Crystal  Space group  System  Method  Net spin on all the Al atoms [electrons]  Net spin on all the Hg atoms [electrons]  Net spin on all the O atoms [electrons]
α-Al2O3  R-3c  substitutional Hg impurity at the Al site, q = 0, S = 1/2, approximately C1 symmetry  PBEsol on HSE06 geometries  0.00  0.23  0.78